* ordered GaAs0.375Sb0.625 in P3m1, No. 156: r²SCAN atomic volume 26.6 A^3/atom
* Ba2N6BrCl in Pm, No. 6: HSE06 lattice constant a 5.664 Å, b lattice parameter 4.553 Å, cell parameter along the c axis 8.038 Å, theoretical density 3.870 g/cm³, average nearest-neighbor distance ⟨dNN⟩ 1.936 Å, β (conventional cell) 101.1 °
* wurtz-stannite Cu2FeSiS4, udud magnetic order: HSE06 total magnetic moment per atom 0.00 μ_B/atom
* ZnNiO2 in R3m, No. 160, up-up-down-down spin configuration: PBEsol (remark: doubtful) ΔE with respect to the FM-start solution 94.01 meV per Ni atom
* Y2Ag2ZrTiS8 in C2/m: MACE-MPA-0 (machine-learned potential) atomic volume 23.3 A^3/atom
* Al3NAs2 in Imm2, No. 44: WC density of electronic states g(E) within roughly 0.2 eV on either side of the Fermi level 0.035 states/eV per atom
* BaRh3Ge2 in P6/mmm, No. 191: r²SCAN-L (remark: doubtful) density of electronic states g(E) within roughly 0.2 eV on either side of the Fermi level 0.271 states/eV per atom
* MgLaNi2Bi2 in P-3m1: r²SCAN enthalpy of formation -0.43 eV atom⁻¹
* Zr6CuZn in Pm-3: PBEsol atomic volume 19.5 A^3/atom
* C8H6Te2 in P21/c, No. 14: HSE06+D3(BJ) enthalpy of formation 0.23 eV atom⁻¹
* K2AgCl in Cmcm, No. 63: PBEsol (remark: without LO-TO splitting) highest-frequency Γ mode without LO–TO splitting 167 cm^-1
* A15 V3Pt, -1% uniaxial deformation along [111]: LDA density of electronic states g(E) within roughly 0.2 eV on either side of the Fermi level 1.463 states/eV per atom